DFT results

DFT (PBEsol) gives a single ruthenium adatom on the (100) surface of copper with quarter-monolayer chlorine coverage (remark: not checked against measurements; it may sink or react before it hops; the added element's arrangement is assumed) an adatom migration barrier for hopping in the most favourable direction of 0.652 eV.
HSE06 ΔSCF predicts that a Si atom (bonded to 1 H at 1.47 Å and 3 Si at 2.27 to 2.31 Å; 1.0 Å into the Si from the Si/SiO2 interface at the channel's upper face) in a stack of dielectric stack of HfO2 on nitrided SiO2 on the (001) surface of silicon (remark: atoms' shifts narrowly missed their lab check; one small model of the interface; the frozen core made Si's shifts 12% too large in test molecules) has a Si 2p BE shift (reference: mean Si⁰ peak position inside the Si layer) of -0.30 eV.
rev-vdW-DF2 gives Ru(CH3C(O)CHC(CH2)O)(acac)(CO)2 adsorbed on Ru(10-11) (acac: acetylacetonate) (remark: this method missed its lab check) a formation energy taking Ru(s), CH4(g), H2O(g) and H2(g) as the reference states of 9.63 eV.
RPBE//rev-vdW-DF2 predicts that the reaction SiH2N(CH3)2* → SiHN(CH3)2* + H* on Si-terminated TaSi2(10-12) has an activation energy (Ea) relative to the adsorbed reactant state of 0.45 eV.
ωB97M-V//ωB97X-D3(BJ) gives the gas-phase dissociative electron attachment e⁻ + SiH2(iBu) → SiH2 + iBu⁻ (remark: not checked against measurements) a thermodynamic energy threshold E_thr at 0 K of 2.46 eV.
scalar-relativistic Hartree-Fock gives an isolated pair of neutral Na and Rh atoms (lowest electronic state found, spin-unrestricted) (remark: unlike r2SCAN's) a number of unpaired electrons (nα − nβ) at r = 0.3 Å of 2, a number of unpaired electrons (nα − nβ) at r = 0.35 Å of 2, a number of unpaired electrons (nα − nβ) at r = 0.6 Å of 4, a number of unpaired electrons (nα − nβ) at r = 0.8 Å of 2, a number of unpaired electrons (nα − nβ) at r = 1.5 Å of 2 and a number of unpaired electrons (nα − nβ) at r = 1.6 Å of 2.
hybrid DFT (HSE06) predicts that an O vacancy near the interface of amorphous SiO2 on amorphous InGaZnO4 (1.5 Å into the amorphous SiO2 from interface 2, at a site bonded to 2 Si) (remark: one site in one model; this method missed its lab check) has an a_iso (29Si, atom with the most spin, q = +1) of -988.6 MHz.
DFT (r2SCAN) gives a Zn atom (bonded to 5 O; 3.35 Å from the defect) at an O vacancy holding one H (charge -1; as H on metal; the missing O was bonded to 2 In and 1 Ga; nearest metals Ga at 1.7 Å, In at 1.8 Å, In at 2.2 Å, Ga at 3.3 Å and Zn at 3.5 Å) in a-InGaZnO4 cooled at a rate of 3 × 10¹² K/s (remark: not checked against measurements; a learned potential made the glass; it may ionize in a larger cell; metals trap two of the electrons, and in HSE06 such forms are almost never as stable as charge +1; without the cell's charged background, about 0.2 eV higher per unit of positive charge; with the core hole its sign may differ) a Zn 1s binding energy shift in the initial-state approximation, relative to the Zn mean in the pristine film of 0.45 eV and an initial-state Zn 1s core-level shift (CLS) from the same atom's binding energy in the pristine structure of 0.06 eV.
r2SCAN+rVV10 gives a C atom (in C5H3F6O2; bonded to 2 C and O) of reacted hexafluoroacetylacetone (enol) (turned into C5H3F6O2 (with H from the slab, on Si)) on hydrogen-passivated Si0.5Ge0.5(100)-2×1 surface (one H on each dimer atom) (surface coverage 0.82 nm⁻²) (remark: one random arrangement of the alloy; other products may be lower) a shortest C-C bond distance of 1.34 Å, a largest bonded C–C distance of 1.51 Å, a carbon–oxygen bond length of 1.34 Å and a Δz above the uppermost heavy atom of the adsorbate-free surface of 3.5 Å.
transition-state theory on rev-vdW-DF2//r2SCAN+rVV10 gives the reaction O-H* + Ru(EtCp)(dmpd) → O-Ru(EtCp)* + Hdmpd (Ru(EtCp)(dmpd) = (2,4-dimethylpentadienyl)(ethylcyclopentadienyl)ruthenium) at a full inhibitor layer of acetic acid (bound by AcOH + OH* → C2H3O2* + H2O; 0.7 per nm²) on methyl-functionalized amorphous SiO2 (model of SiOCH) with 2.8 Si-CH3/nm² and 1.4 OH/nm² (10 Pa gas pressure, 1.45 nm² cell) (remark: not checked against measurements; one patch of a glass that a learned potential made; the slab may have a lower form; with estimated vibrations) an Arrhenius activation energy for product desorption into the gas phase at 250 °C of 1.30 eV and a log10(k_des/s⁻¹) of the gaseous product at 250 °C of 7.2.
PBE0-D3(BJ) gives the gas-phase reaction LaCp2(NHtBu) → LaCp2 + NHtBu a length of the La-N bond to the dissociating ligand before dissociation of 2.271 Å, a cumulative Wiberg-Mayer bond order of the leaving ligand to the remaining fragment of 1.04, a relaxed force constant of the bond that breaks of 172 N/m, a q_Bader(LG), reactant (LG = leaving group) of -0.65 e and a vertical electronic dissociation energy (unrelaxed fragments) of 366 kJ/mol.
HSE06 on r2SCAN+rVV10 geometries predicts that Ga-substituted Pbca Hf0.5Zr0.5O2 (antipolar orthorhombic), Ga/(all cations) = 18.8%, compensating O vacancy site fraction = 4.69% (fully relaxed, single Hf13Zr13Ga6O61 SQS) (remark: not checked against measurements) has a calculated band gap Eg (counting any defect levels) of 5.20 eV.
HSE06 on r2SCAN geometries gives an O atom (bonded to 1 Ga and 2 Zn; 2.64 Å from the defect) at interstitial H (charge -1; as H on metal; nearest metals Ga at 1.6 Å, Zn at 1.9 Å, Zn at 2.6 Å, Ga at 2.7 Å and Ga at 3.1 Å) in amorphous In-Ga-Zn-O (In:Ga:Zn = 1:3:6) (remark: such values missed their lab check; a learned potential made the glass; usually not the lowest form at this charge) a ¹⁷O quadrupolar coupling constant C_Q of 4.35 MHz.
ωB97M(2)//PBE0-D3(BJ) gives the gas-phase reaction [LaF3]2 → 2 LaF3 (remark: not checked against measurements) a dissociation enthalpy (T = 298 K) of 222.3 kJ/mol.
r2SCAN+rVV10 gives CO2 adsorbed on Ir(111), with a quarter layer of O in fcc hollows (2×2) (coverage 0.98 per nm², intact) (remark: not checked against measurements) an adsorption energy, defined as E(adsorbate/surface) − E(surface) − E(free adsorbate) of -0.35 eV.
DFT (r2SCAN) gives an extra Na atom in phosphosilicate glass with one P to eight Si (charge +1, mean over cells' lowest sites) (remark: the glass is a bond-switching model) a QB(Na) of 0.92 e and a total magnetic moment of 0 μB.
B3LYP-D4/C-PCM with no outer waters predicts that aqueous [Ni(C6H12NO4)(H2O)2]⁺ (octahedral, triplet, ligand bound by 2 alcohol OH, 1 amine N and 1 carboxyl O, protonated at coordinated alcohol O ×2; ligand, in any protonation state: bicinate) has a r(O–H) for the most positive H of 0.971 Å, a ZPE correction of 640.5 kJ/mol and a Ni coordination number of 6.
HSE06 ΔSCF on r2SCAN+rVV10 geometries predicts that a C atom (bonded to 2 H, C and P) of intact adsorbed BuPO3H2 on hydroxylated monoclinic HfO2(-111), with 2.3 terminal OH and 2.3 bridging OH per nm² (coverage 0.76 per nm²) (remark: its lab check passed, but had no case like this; at best metastable, as a reacted form is lower) has a C 1s core-electron binding energy (CEBE) from the adsorbate-free substrate's vacuum level on a scale anchored to one measured line of 290.28 eV.
scalar-relativistic r2SCAN gives the Be + Y system (two neutral atoms in free space) (best candidate found for the electronic ground state) a HOMO eigenvalue at an interatomic distance of 0.35 Å of -3.65 eV, a HOMO eigenvalue at an interatomic distance of 0.4 Å of -3.66 eV, a HOMO eigenvalue at an interatomic distance of 0.45 Å of -3.73 eV, a HOMO eigenvalue at an interatomic distance of 0.5 Å of -3.90 eV, a HOMO eigenvalue at an interatomic distance of 0.6 Å of -3.73 eV and a HOMO eigenvalue at an interatomic distance of 0.7 Å of -3.43 eV.
PBEsol ΔSCF on HSE06 geometries predicts that an O atom (bonded to 2 Si at 1.62 to 1.70 Å with an angle of 165°; 1.7 Å from the defect's centre; 0.1 Å into the Si from the interface) at a Si dangling bond (backed by two Si and one O) (charge -1; 0.3 Å into the Si from the interface) in a stack of HfO2 on Si(001) (remark: atoms' shifts narrowly missed their lab check; one small model of the interface; includes this model's interface dipole) has a ΔEB(O 1s) referenced to the average line position inside the a-HfO2 layer without the defect of -0.16 eV, an O 1s ΔBE (initial-state part, ref. mean BE inside a-HfO2 without the defect) of -0.09 eV and an O 1s CLS, screening part (ref. mean line inside defect-free a-HfO2) of -0.07 eV.
rev-vdW-DF2//PBE0-D3(BJ) gives the gas-phase reaction Ru(chd)(CO)3 → Ru(CO)3 + chd (chd: 1,3-cyclohexadiene) (remark: not checked against measurements) a ΔHr(T = 298 K) of 259.2 kJ/mol.
CCSD(T)//PBE0-D3(BJ) gives the gas-phase reaction [SbBr3]2 → 2 SbBr3 (remark: not checked against measurements; the dimer is a loose pair) a dissociation enthalpy (T = 298 K) of 29.2 kJ/mol.
DFT (r2SCAN) predicts that an O atom (bonded to 4 In; 3.66 Å from the defect) at an O vacancy holding two H (charge 0; as two H on metals; the missing O was bonded to 4 In; nearest metals In at 2.1 Å, In at 2.4 Å, In at 2.7 Å, In at 2.8 Å and In at 3.5 Å) in amorphous In2O3 (a-In2O3) (remark: such values missed their lab check; a learned potential made the glass; includes a lasting rearrangement of the glass) has a ¹⁷O quadrupolar coupling constant C_Q of -3.23 MHz and a quadrupole asymmetry parameter η of 0.71.
r2SCAN-D4/SMD//B3LYP-D4 with 12 explicit outer waters predicts that the reaction [WOF2(OH)(H2O)2] + HF ⇌ [WOF3(H2O)2] + H2O in aqueous solution (remark: not checked against measurements, and ωB97M-V/SMD's mean absolute error on binding constants is 1.8 log units) has a decadic logarithm of Keq at 25 °C of 1.1.